First-principles data

* a-MgSiO₃, one N2 molecule, at one cell's bottleneck, in a ring of 3 Mg, 3 Si and 6 O atoms, centred 1.32 Å from the nearest atom of the undisturbed glass, closest contact N to Mg 2.33 Å: r2SCAN on r2SCAN+rVV10 geometries (remark: not checked against measurements; a learned potential made the glass; bonds of the glass change; a lower path may be missing; the top is approximate, as no saddle converged) gas permeation barrier, taken as the maximum insertion energy along the easiest path through the glass with respect to the free gas 3.60 eV, energy barrier for diffusion along the easiest path through the glass (highest point minus lowest-energy site) 3.27 eV